formula, system, method, remark, nearest-neighbour distance from adsorbate Si to surface Si [angstrom], Si–H bond length in the adsorbate [angstrom], Si–I bond length in the adsorbate [angstrom]
SiH2I adsorbed on Si-terminated C54-TiSi2(111) precovered with 10.3 Cl per nm², 1.36 nm² cell, rev-vdW-DF2, the surface itself rearranges; the layer rearranges into a lower form than its reference; the layer has a lower arrangement that the search missed; may include a further rebuilding of the surface, 2.42, 1.49, 2.46